Simulation summary

PBEsol on HSE06 geometries gives F_N-F_N in GaN (gallium mononitride) (spin-1/2 center with charge +1 and roughly C1 symmetry) (remark: this charge is never the stable one) a total fluorine spin population of 0.03 electrons, a total gallium spin population of 0.60 electrons and a total nitrogen spin population of 0.37 electrons.

r2SCAN on HSE06 geometries gives F_O-Ga_Sn in tetragonal rutile tin(IV) oxide (q = +1, S = 1/2, approximate Cs symmetry) a total fluorine spin population of 0.00 electrons, a total gallium spin population of -0.01 electrons, a total oxygen spin population of 1.03 electrons and a total tin spin population of -0.02 electrons.

r2SCAN on HSE06 geometries gives F on O's site next to Ga on Zr's site in monoclinic ZrO2 (P21/c) (charge -1, spin 1/2, on the O site with 3 Zr at a mean 2.09 Å, about C1 symmetry) (remark: this charge is never the stable one) a total fluorine spin population of 0.04 electrons, a total gallium spin population of 0.47 electrons, a total oxygen spin population of 0.33 electrons and a total zirconium spin population of 0.15 electrons.

DD-PBE0 on HSE06 geometries predicts that F_O-Y_Hf in HfSiO4 (hafnium(IV) silicate) (I41/amd) (q = -1, S = 1/2, approximate Cs symmetry) (remark: this charge is never the stable one) has a total fluorine spin population of 0.00 electrons, a total hafnium spin population of 0.05 electrons, a total oxygen spin population of 0.41 electrons, a total silicon spin population of 0.54 electrons and a total yttrium spin population of 0.00 electrons.